DFT results

Compound  Symmetry  Case  Method  Result
wurtzite GaN  P63mc  F on N's site next to interstitial H, charge +1, C1 symmetry  RPBE at r²SCAN's lattice  mean distance from H to 2 Ga neighbours (for the defect's H, 72-site cell, one k-point) 1.666 Å; mean distance from F to 2 Ga neighbours (for the defect's F, 72-site cell, one k-point) 1.965 Å
beta-Ga2O3  C2/m  Hf on Ga's site next to interstitial H, charge 0, at a 6-fold site of Ga, Cs symmetry  HSE06 at r²SCAN's lattice  mean distance from H to 2 Ga neighbours (for the defect's H, 80-site cell, one k-point) 1.850 Å